First-principles data

When a (101)-oriented CoNi4 surface (I4/m, no. 87) (8.8 Å slab) is calculated with HSE, the computed band gap is 0.00 eV.
When the (001) surface of LaAgZn2 (Pnma) (10.2 Å film) is calculated with r²SCAN, the density of states within about 0.2 eV of the Fermi level is 0.696 states/eV per atom.
When MoO4P (Cmcm, no. 63) is calculated with r²SCAN (remark: not the ground state), the computed widest gap near the Fermi level is 1.103 eV and the computed gap between filled and empty levels is 1.103 eV.
When Nb_Pt (11-fold site) in diplatinum silicide (P31m, no. 157) (substitution level 1/18) is calculated with GGA-PBEsol, the density of states within about 0.4 eV of the Fermi level is 0.310 states/eV per atom.
When Ba substituting for Ca (next to 4 As and 6 Pt) in CaPtAs (Pmc21) (1 in 8) is calculated with r²SCAN, the lattice constant a is 4.488 Å, the lattice constant b is 8.652 Å, the lattice constant c is 6.765 Å, the mean distance from the doped site to its 10 nearest neighbours is 3.288 Å and the change in volume per atom is 2.766 %.
When BaInO6Te (P312, no. 149) is calculated with MACE-MPA-0 (machine-learned potential), the formation energy is -1.72 eV/atom.
We ran GGA-PBEsol on Sb_In^{×} (site 3 of 4) in As2In3Sb (Pmm2, no. 25) (24-atom host supercell, chemical potentials taken from the elemental phases) (remark: doubtful) and found that its formation energy is 1.43 eV.
We ran r²SCAN on I substituting for Br (2-fold site) in Rb2NaScBr6 (I4/m) (1 in 30) and found that its substitution energy is 0.68 eV.
When a 2D form of AsGeSe (C2/m, no. 12) (2-layer stack) is calculated with LDA, the electron affinity is 4.27 eV.
When the (010) surface of Ti2Pd3 (Cmcm) (4.7 Å film) is calculated with PET-OMat-S (machine-learned potential), the surface energy is 1.45 J/m2.
We ran r²SCAN on a (001)-oriented K2Na2O4Th surface (C2/m, no. 12) (21.3 Å slab) and found that its surface energy is 0.33 J/m2.
When the (010) surface of CuHgInTe3 (Cm) (6.7 Å film) is calculated with HISS, the ionization energy is 5.50 eV.
In experiments on undoped ZrO2 (phase not stated), the band gap is 5.8 eV (indirect). We ran GGA-PBEsol on Y_Zr in zirconium(IV) oxide (Pca21, no. 29) (substitution level 1/8) and found that its computed widest gap near the Fermi level is 3.781 eV and its computed gap between filled and empty levels is 0.000 eV.
When Mo2Si5Ti4 (C2/c, no. 15) is calculated with r2SCAN+SOC, the density of states within about 0.4 eV of the Fermi level is 0.453 states/eV per atom.
When a (100)-oriented Co2IrRh surface (I-4m2, no. 119) (3.6 Å slab) is calculated with r²SCAN, the surface energy is 2.33 J/m2.
We ran r²SCAN on a (110)-oriented In3PtSc4 surface (P4/mmm, no. 123) (9.1 Å slab) and found that its surface energy is 1.03 J/m2.